Computed values

According to r²SCAN, MgMnSb<sub>2</sub> (P4/nmm) has a density of states N(E) averaged over approximately E<sub>F</sub> ± 0.2 eV of 0.383 states/eV per atom and a maximum site-projected spin moment of 3.705 μ_B.
At the PBEsol level, KNa<sub>3</sub>Ga<sub>6</sub> (I4mm) (biaxially strained by +1.5% in the (001) plane) (remark: doubtful: the k-mesh, or the interpolation on it, may be too coarse) shows a density of states N(E) averaged over approximately E<sub>F</sub> ± 0.2 eV of 0.064 states/eV per atom.
At the SCAN level, WP (tungsten phosphide) (P-6m2) shows a density of states N(E) averaged over approximately E<sub>F</sub> ± 0.2 eV of 0.345 states/eV per atom and a mean Fermi velocity ⟨v<sub>F</sub>⟩ of 7.305 10⁵ m/s.
According to PBEsol, AgCu<sub>3</sub>Ni<sub>2</sub>Sn<sub>2</sub> (Amm2) has a density of states N(E) averaged over approximately E<sub>F</sub> ± 0.2 eV of 0.459 states/eV per atom.
According to MS2, hcp Ru (P63/mmc) (at 10 GPa) has a density of states N(E) averaged over approximately E<sub>F</sub> ± 0.2 eV of 0.752 states/eV per atom and a mean Fermi velocity ⟨v<sub>F</sub>⟩ of 6.839 10⁵ m/s.
At the r²SCAN level, Ga<sub>3</sub>Te<sub>2</sub>S (I4/mmm) (P = 3 GPa) shows a density of states N(E) averaged over approximately E<sub>F</sub> ± 0.2 eV of 0.396 states/eV per atom.
At the PBEsol level, TaSnS<sub>2</sub> (P6<sub>3</sub>/mmc) shows a density of states N(E) averaged over approximately E<sub>F</sub> ± 0.2 eV of 0.267 states/eV per atom.
According to vdW-DF-cx, MoCo<sub>2</sub>B<sub>4</sub> (Immm) (biaxially strained by +1.5% in the (010) plane) has a density of states N(E) averaged over approximately E<sub>F</sub> ± 0.2 eV of 0.278 states/eV per atom, an energy relative to the unstrained structure of 6.945 meV atom⁻¹ and a mean in-plane stress σ<sub>∥</sub> (positive = tensile) of 8.805 GPa.